Calculated properties

F16 Ge3 Mo1 O2 Te3 [C2] by DD-r²SCANH with spin-orbit coupling -> bandgap difference (lowest direct − fundamental, DD-r2SCANH) 0.02 eV